Computed values

an interstitial O2 molecule in a-InZnO with In:Zn = 1:2 (mean across sites adjacent to voids) was studied in DFT-r2SCAN (remark: a learned potential made the glass; not checked against measurements, and a related check on crystals missed), where its transition level below conduction band (0/-2) equals 0.36 eV and its transition level below conduction band (0/-1) equals 0.56 eV. Within DFT-HSE06, interstitial Fe (Fe_i) in ordered Sc0.125Al0.875N in Cm (chemically ordered alloy) (remark: a lower state may be missing; less sure for a partly filled d or f shell; the host's gap may be too narrow; this method missed its lab check) is found to have a transition level below conduction band (0/-1) of 0.25 eV. H interstitial in amorphous In-Ga-Sn-O (In:Ga:Sn = 4:1:1) (mean value over the sites) was studied in DD-PBE0 (remark: a learned potential made the glass; not checked against measurements), where its transition level below conduction band (+1/-1, counting only the hydride at -1) equals -1.06 eV. Within DD-PBE0, interstitial O in amorphous Ga-Zn oxide (Ga:Zn = 1:1) (at a site where it rests at charge 0 as a peroxide ion, with O bonded to Ga at 1.92 Å, Ga at 1.93 Å, and O bonded to Zn at 2.04 Å, Zn at 2.13 Å) (remark: a learned potential made the glass; not checked against measurements, and a related check on crystals missed; a single hole may be bound too weakly; one site in one model; may include the glass's own relaxation; a lower form of another sort isn't counted) is found to have a transition level below conduction band (0/-1) of 1.44 eV and a transition level above valence band (0/-1) of 2.66 eV. H interstitial in amorphous In-Hf-Zn-O (In:Hf:Zn = 3:1:2) (145-atom supercell, sample 2) was studied in DFT-r2SCAN (remark: a learned potential made the glass; not checked against measurements; the RPA puts such levels lower in energy; the trap may ionise in a larger cell), where its transition level below conduction band (+1/-1, between each charge's most stable site) equals -0.83 eV. B on O's site in rhombohedral BaTiO3 in R3m was studied in DD-RSH-CAM (remark: not converged with the cell's size), where its transition level below conduction band (+4/-2) equals 0.75 eV. F_O in a-InGaZnO4 (cooling rate 3 K/ps) (original local environment of the O site: 2 Zn at 2.02 and 2.10 Å, 2 In at 2.07 and 2.12 Å) was studied in DFT-HSE06 (remark: a learned potential made the glass; not checked against measurements; one site in one model; one of its charges may have a lower form; the ion has left its site, so it's more like an interstitial near a neutral vacancy; includes a lasting rearrangement of the glass), where its transition level below conduction band (+1/-1) equals -0.80 eV. V_O defect in amorphous In-Si-Zn oxide, In/Si/Zn = 3/1/2 (mean value over the sites) was studied in HISS (remark: a learned potential made the glass; not checked against measurements; leaves out sites that trap nothing, so probably too deep for the whole film; some of its traps are shallow in r2SCAN, and may ionise in a larger cell), where its transition level below conduction band (+2/0) equals 0.09 eV, its transition level below conduction band (+2/0, after any downhill hop at each charge) equals 0.05 eV and its transition level below conduction band (+2/0, with both charges kept at one site) equals 0.32 eV. Within DD-RSH-CAM, a Si substitutional on F (Si_F) in rhombohedral YOF (remark: the host's gap may be too wide) is found to have a transition level below conduction band (0/-1) of 2.61 eV. free-standing hexagonal BN monolayer with one N atom replaced by CH2 was studied in DFT-HSE06 (remark: the same atoms are lower as another defect; the conduction band edge is a weakly bound state; such values missed their lab check), where its transition level below conduction band (+1/0) equals 3.09 eV and its transition level below conduction band (0/-1) equals 2.98 eV. Within DFT-HSE06, Br on S's site in 2H-MoS2 in P63/mmc (remark: this method missed its lab check) is found to have a transition level below conduction band (+1/0) of 0.48 eV. H_i in a-In-W-O (In:W = 5:1) (165-atom supercell, sample 4) was studied in DD-PBE0 (remark: a learned potential made the glass; not checked against measurements), where its transition level below conduction band (+1/-1, between each charge's most stable site, counting only the hydride at -1) equals -0.41 eV and its transition level below conduction band (+1/-1, between each charge's most stable site) equals 0.13 eV. O-site vacancy in the amorphous phase of Ga2O3 (mean for 26 oxygen sites, each surrounded by 3 Ga) was studied in DFT-HSE06 (remark: a learned potential made the glass; not checked against measurements; the RPA puts such levels lower in energy), where its transition level below conduction band (+2/0) equals 0.50 eV. H interstitial in amorphous In-Sn-Zn-O (In:Sn:Zn = 4:1:1) (average of all samples) was studied in DFT-r2SCAN (remark: a learned potential made the glass; not checked against measurements; the RPA puts such levels lower in energy; some of its traps are shallow in r2SCAN, and may ionise in a larger cell), where its transition level below conduction band (+1/-1, between each charge's most stable site) equals -1.11 eV. Within DFT-HSE06, interstitial H in amorphous Ga-Zn oxide (Ga:Zn = 1:5) (150-atom sample no. 2) (remark: a learned potential made the glass; not checked against measurements; the RPA puts such levels lower in energy) is found to have a transition level below conduction band (+1/-1, between each charge's most stable site, counting only the hydride at -1) of -0.52 eV and a transition level below conduction band (+1/-1, between each charge's most stable site) of -0.52 eV. Within HSE06 (relaxed in HSE06), O interstitial in amorphous In-Ga-Zn-O (In:Ga:Zn = 1:1:4) (site hosting a peroxo group at defect charge 0, one O having Zn and In neighbors at 2.00 and 2.20 Å respectively, its partner two Zn at 1.97 and 1.99 Å) (remark: a learned potential made the glass; not checked against measurements, and a related check on crystals missed; one site in one model; includes a lasting rearrangement of the glass; a lower form of another sort isn't counted) is found to have a transition level below conduction band (0/-1) of 0.64 eV, a transition level below conduction band (-1/-2) of 1.31 eV, a transition level above valence band (0/-1) of 1.79 eV and a transition level above valence band (-1/-2) of 1.12 eV.